DFT results

crystal & symmetry & system & experimental value & functional & remark & result \\
\hline
NiSn4 & Ccce & - & - & BEEF-vdW & - & atomic volume 24 Å^3/atom \\
CaLa2ZrO6 & R-3 & (11-20) surface, 8.9 Å film & - & DFT-LDA & doubtful: it includes the strain energy of another functional's geometry & surface energy γ 1.2 J/m2 \\
Fe$_{4}$MoV$_{5}$ & P4/mmm & - & - & MACE-MPA-0 (machine-learned potential) & - & lowest optical-branch frequency at the BZ center (negative for an imaginary mode) 71.99 cm^-1 \\
GdCuO3 & Pnma & (100) surface, 9.4 Å film & - & r²SCAN & - & surface energy γ 1.1 J/m2 \\
CuGeSiP$_{3}$ & Cm & - & - & DFT-LDA & doubtful: it includes the strain energy of another functional's geometry & E$_{form}$ -0.2 eV atom⁻¹ \\
Ir8Cu & I4/mmm & (110) surface, 11.4 Å film & - & HSEsol & - & density of electronic states g(E) within roughly 0.2 eV on either side of the Fermi level 0.910 states/eV per atom \\
MgZrO3 & Pnma & - & - & optPBE-vdW & - & average electron effective mass 1.10 m_e \\
SnSc$_{6}$Mg & P$\bar{6}$m2 & - & - & r²SCAN & - & atomic volume 23 Å^3/atom \\
CoLuO$_{3}$ perovskite (100) surface & - & t$_{film}$ = 8.1 Å & - & r²SCAN & - & ionization energy 5.4 eV \\
ordered Ca$_{3}$Ga$_{0.5}$Al$_{0.5}$ & - & (100)-oriented slab, thickness ≈ 13 Å, indexed as {110} in the underlying tetragonal cell & - & r²SCAN & - & theoretical band gap 0.0 eV \\
antiperovskite Mn$_{4}$N & - & - & ordered moment = 3.8 μB (for Mn, 1a site) & HSE & - & maximum atom-resolved spin moment 4.087 μ_B \\
CuTaGe$_{2}$ & P4/nmm & neutral B interstitial defect, supercell size: 32 atoms, reference: pure elements & - & SOGGA & doubtful: it includes the strain energy of another functional's geometry & ΔE$_{f}$ 2.1 eV \\
K4Cu2SbBi & Amm2 & - & - & r²SCAN & - & lattice parameter along the a axis 6.305 angstrom; lattice constant b 10.64 angstrom; cell length c 7.933 angstrom; density 3.834 g cm⁻³; mean nearest-neighbour (NN) spacing 3.022 angstrom; mean nearest-neighbour (NN) distance of copper for a coordination number of 3 2.620 angstrom \\
ordered CdS$_{0.4}$Te$_{0.6}$ (100) surface & Imm2 & t$_{film}$ = 6.6 Å & - & GGA-PBEsol & - & surface energy γ 0.3 J/m2 \\
NiCoGe (10$\bar{1}$0) surface & P$\bar{6}$2m & t$_{film}$ = 22.8 Å & - & r²SCAN+rVV10 & - & net spin moment 0.4 Bohr magnetons per atom \\
AlAgSiTe$_{4}$ & I$\bar{4}$ & neutral Li interstitial defect, 35-site supercell & - & HSE & - & theoretical occupied-unoccupied gap 0.000 eV \\
Cu$_{4}$Ag$_{5}$ (100) surface & Fmm2 & t$_{film}$ = 7.8 Å & - & DFT-LDA & - & work function φ 4.5 eV \\
FeCu$_{2}$SiSe$_{4}$ & Fmm2 & neutral missing Si atom, supercell size: 32 atoms, reference: pure elements & - & vdW-DF2 & doubtful: it includes the strain energy of another functional's geometry & ΔE$_{f}$ 0.5 eV \\
HfZrS2Te2 & - & Sb substituting for Te in a sheet, 8.33% Sb & - & HSE & doubtful & work function φ 5.1 eV \\
Hf4ZrC2N3 & I4mm & neutral C-on-N antisite (site 3 of 3), 50-atom cell, from the pure elements & - & HSE & doubtful: it includes the strain energy of another functional's geometry & ΔE$_{f}$ 1.1 eV \\
AlZnY$_{2}$ & Amm2 & neutral antisite Zn on the Al sublattice, supercell size: 24 atoms, reference: pure elements & - & BEEF-vdW & doubtful: it includes the strain energy of another functional's geometry & ΔE$_{f}$ 0.2 eV \\
YHg3 & P63/mmc & - & - & r²SCAN & - & density of electronic states g(E) within roughly 0.4 eV on either side of the Fermi level 0.506 states/eV per atom \\
Ge$_{2}$SnF$_{8}$ & - & freestanding sheet & - & r²SCAN+rVV10 & - & E$_{vac}$ − E$_{CBM}$ 3.3 eV \\
ordered Hf$_{0.5}$Ti$_{3.5}$CN & Pmm2 & Si-for-C substitution (site 2 of 2), 1 of 8 replaced & - & r²SCAN+SOC & doubtful: it includes the strain energy of another functional's geometry & substitution energy E$_{sub}$ 2.9 eV \\